FeB-type YPt, r2SCAN-relaxed structure, b < c < a by r2SCAN + SOC => ⟨vF⟩ 4.30 ×10⁵ m/s
titanium copper antimonide Ti5CuSb3 (P63/mcm), after r2SCAN structural relaxation by PBEsol => ⟨vF⟩ 2.79 ×10⁵ m/s